Calculated properties

We ran HSE on hexagonal Ca(OH)Cl (space group P6₃mc, hexagonal) and found that its electronic dielectric constant is 2.69, its index of refraction is 1.64, its Δn is 0.011, its normal-incidence reflectance below the band gap is 0.059 and its αe is 5.46 Å³ per formula unit.